DFT results

Crystal	Symmetry	System	Theory	Remark	Result
tetragonal ZnIn2SnP4	I-4, No. 82	(001)-oriented surface	r2SCAN+rVV10	may be polar	specific surface energy 1.17 J/m^2
monoclinic ordered Ta0.5Nb0.5S2	Pm, No. 6	-	vdW-DF3-opt2	-	calculated band gap Eg 0.00 eV
rhombohedral VSe7F48	R-3, No. 148	-	HSE06+D3	the magnetic order is undecided	maximum local magnetic moment 0.18 μ_B; spontaneous magnetization 0.01 T
tetragonal Rb3Br2Cl	P4/mmm, No. 123	(110)-oriented surface	band alignment in G0W0 (on r2SCAN's bands)	-	E_vac − E_VBM (G0W0, lowest-energy surface) 7.62 eV; electron affinity χ at the G_0W_0 level 0.40 eV